Simulation summary

A fluorine–tungsten defect pair (F_O–W_Hf) in ordered Hf0.5Zr0.5O2 [Pc] (polar orthorhombic phase, Hf and Zr in alternate (001) planes, charge +1, spin 1, on the O site with 2 Hf and 1 Zr at a mean 2.11 Å, about C1 symmetry, nucleus: Hf with 7 O at 2.05 to 2.26 Å, 3.48 Å from the atom with the most spin) was studied in HSE06 (remark: hardly checked against measurements for such a metal; the isotropic part lacks core polarization), where its smallest-magnitude principal value of the ¹⁷⁷Hf hyperfine tensor equals 6.30 MHz, its intermediate-magnitude principal value of the ¹⁷⁷Hf hyperfine tensor equals 6.58 MHz and its principal component of A(¹⁷⁷Hf) with the largest absolute value equals 7.46 MHz.
A barium–titanium defect pair (Ba_Hf–Ti_Hf) in monoclinic hafnia [P2_1/c] (charge -3, spin 1/2, about C1 symmetry, nucleus: Hf with 7 O at 2.06 to 2.21 Å, 3.2 Å from the atom with the most spin) was studied in HSE06 (remark: hardly checked against measurements for such a metal; the isotropic part lacks core polarization), where its smallest-magnitude principal value of the ¹⁷⁷Hf hyperfine tensor equals 15.8 MHz, its intermediate-magnitude principal value of the ¹⁷⁷Hf hyperfine tensor equals 16.3 MHz and its principal component of A(¹⁷⁷Hf) with the largest absolute value equals 17.0 MHz.